| crystal | space group | system | functional | result |
|---|---|---|---|---|
| Ni2 Se3 | R-3 | - | MACE-MPA-0 (machine-learned potential) | volume 18 A^3/atom |
| As5 Ga2 In4 P1 | C2 | neutral V_Ga, supercell size: 36 atoms, reference: pure elements | PET-OMAD-S (machine-learned potential) | energy of formation 3.1 eV |
| Al1 Ga1 N2 Ti4 | P-6m2 | neutral V_Al, 32-atom host supercell | DFT (r2SCAN) | DOS within ~0.4 eV of EF 0.507 states/eV per atom |
| C1 Fe2 Ge2 La1 Y1 | Cm | neutral V_Ge (site 1 of 2), supercell size: 28 atoms, reference: pure elements | MACE-MPA-0 (machine-learned potential) | energy of formation 2.7 eV |